First-principles data

compound, space group, system, theory, remark, result, measured
Mn2FeAl, P4/mmm, -, SevenNet-0 (machine-learned potential), -, Γ-point frequency of the computational cell's topmost phonon branch 317.9 cm⁻¹, -
AgCuZnPbTe4, "I-4, no. 82", -, PET-MAD-S 1.6 (machine-learned potential), -, formation enthalpy -0.25 eV/atom, -
β-MgCl2, -, -, r²SCAN+D3(BJ), without LO-TO splitting, top zone-centre optical mode 355 cm⁻¹, -
Zr6BSi2, "P-62m, no. 189", at the lattice parameters of Ti6BSi2, HSE06 hybrid DFT, -, calculated bandgap 0.00 eV, -
B3 BeS, -, under uniaxial strain of -2% in the [110] direction, HSE06 hybrid DFT, -, calculated bandgap 3.97 eV, unstrained BeS (F-43m): band gap 5.5 eV
Rh5PtAu2Zn4, I4/mmm, -, r2SCAN meta-GGA, -, formation enthalpy -0.23 eV/atom, -
Y2Sc2As3S, "Cmmm, no. 65", -, DFT-LDA, -, electronic DOS in a window of about ±0.4 eV centered on the Fermi energy 0.277 states/eV per atom, -
barium manganese tin antimonide (BaMnSnSb), "Cmcm, no. 63", -, vdW-DF-cx, -, net magnetic moment μ 0.96 μB per atom, -
fluorite-type PtSn2, Fm-3m, -, LDA (VWN), doubtful, electronic DOS in a window of about ±0.4 eV centered on the Fermi energy 0.434 states/eV per atom, -
orthorhombic AgCNS, -, under biaxial strain of -1% in the (001) plane, MACE-MPA-0+D3(BJ) (machine-learned potential), -, E_strained − E_unstrained 0.350 meV atom⁻¹; mean in-plane normal stress in the tension-positive convention -0.274 GPa, -
ScYInGa intermetallic, "P4mm, no. 99", -, DFT (PBEsol), -, θD^el 259.6 K, -
Pb3SnSe4, R-3m, -2% biaxial strain in the (0001) plane, CHGNet 0.3.0 (machine-learned potential), -, E_strained − E_unstrained 1.278 meV atom⁻¹; mean in-plane normal stress in the tension-positive convention -0.329 GPa, -
cristobalite-like BPO4, -, -, PET-OMAD-S (machine-learned potential), -, shear modulus (VRH average) 59.39 GPa; polycrystalline Young's modulus (Hill) 131.2 GPa; second-order elastic constant C11 143.3 GPa; second-order elastic constant C12 -38.38 GPa; second-order elastic constant C13 41.98 GPa; second-order elastic constant C33 153.7 GPa, -
Ba3BrCl5, "Amm2, no. 38", -, DFT (PBEsol), without LO-TO splitting, top zone-centre optical mode 209 cm⁻¹, -
InGaBi2 intermetallic, "P3m1, no. 156", -, DFT (PBEsol), -, bulk modulus B0 38 GPa, -
Bi2S2Te, "I4/mmm, no. 139", -, r²SCAN+D3(BJ), -, electronic DOS in a window of about ±0.2 eV centered on the Fermi energy 0.335 states/eV per atom, -
hafnium yttrium boride (HfYB4), "Pmmm, no. 47", -, r²SCAN+SOC, -, electronic DOS in a window of about ±0.2 eV centered on the Fermi energy 0.189 states/eV per atom, -
Sr3BSbO3, "P6_3/mmc, no. 194", -, HSE06 hybrid DFT, -, calculated minimum vertical band gap 3.020 eV, -
magnesium cadmium selenide (MgCd4Se5), "R3m, no. 160", -, DFT (PBEsol), -, θD^el 190.0 K, -
NiAuIn intermetallic, "Imma, no. 74", -, WC, -, electronic DOS in a window of about ±0.2 eV centered on the Fermi energy 0.467 states/eV per atom, -
TaRuCo intermetallic, "P6_3/mmc, no. 194", external pressure of 9 GPa, r2SCAN meta-GGA, -, volumetric strain -2.980 %, -
MgLaAg2 intermetallic, "R-3m, no. 166", -, DFT-LDA, -, formation enthalpy -0.28 eV/atom, -
calcium cadmium phosphide (Ca2CdP2), "P3m1, no. 156", -, r2SCAN meta-GGA, -, density 3.471 g/cm³; average nearest-neighbor distance 2.784 angstrom; unit-cell parameter a 4.450 angstrom; cell parameter along the c axis 7.101 angstrom; Ca-site bond distance averaged over the first neighbor shell 3.012 angstrom, -
zirconium tin germanide (Zr8Sn3Ge), "P422, no. 89", -, PET-OMat-S (machine-learned potential), -, average volume per atom 22.4 Å^3/atom, -